DFT results

| crystal | system | functional | remark | back-bond strength as mean ICOHP before modification, P–In bonds that stay intact at surface P bonding to 1 added H [eV] | post-modification mean ICOHP of surviving back bonds to In at surface P bonded to 1 added H [eV] |
|---|---|---|---|---|---|
| HF-adsorbed InP(110) (surface density 6.1 HF nm⁻², no preadsorbed species) | surface area of 1.47 nm² per cell | r²SCAN+rVV10 | from a provisional projection | -4.80 | -4.32 |